{"formula": "rearranged bare monoclinic HfO2(001) after adsorption of 8.5 HCl/nm²", "case": "reaction HCl(g) → HCl(surface, split or whole), 1.05 nm² supercell", "xc": "HSE06//r2SCAN+rVV10", "remark": "not checked against measurements; a rebuilt layer, which a real surface needn't reach", "mean reaction energy (from zero up to this coverage) [eV]": -1.14, "mean reaction energy (from 5.7 per nm² up to this coverage) [eV]": -0.61}
{"formula": "O adsorbed on clean Ge(100)-p(2×2) with tilted dimers, 12.5 atoms/nm²", "case": "reaction H2O(g) → O(surface) + H2(g), 1.28 nm² supercell", "xc": "HSE06//r2SCAN+rVV10", "remark": "r2SCAN+rVV10 missed its lab check on metals; a rebuilt layer, which a real surface needn't reach", "mean reaction energy (from zero up to this coverage) [eV]": -0.01}
{"formula": "initially bare rutile-phase TiO2(110) with O replaced by F (2 F per O) at an areal density of 7.8 O nm⁻²", "case": "reaction O(surface) + 2 HF(g) → 2 F(surface) + H2O(g), 1.15 nm² supercell", "xc": "rev-vdW-DF2//r2SCAN+rVV10", "remark": "not checked against measurements; a rebuilt layer, which a real surface needn't reach; sensitive to the slab's thickness", "mean reaction energy (from zero up to this coverage) [eV]": -1.22, "mean reaction energy (from 5.2 per nm² up to this coverage) [eV]": -0.99}
{"formula": "H-passivated Si(110) (one H per top Si atom) in which 4.8 H/nm² have been swapped for Br", "case": "reaction H(surface) + HBr(g) → Br(surface) + H2(g), 1.25 nm² supercell", "xc": "HSE06//r2SCAN+rVV10", "remark": "r2SCAN+rVV10 missed its lab check on metals", "mean reaction energy (from zero up to this coverage) [eV]": -0.59, "mean reaction energy (from 2.4 per nm² up to this coverage) [eV]": -0.53}